Te_{Sb} in a sheet of SbSeO (1/10 substitution) was studied in HSE06, where its calculated maximum bandgap in the neighbourhood of the Fermi energy equals 2.155 eV and its calculated HOMO-LUMO gap equals 0.000 eV.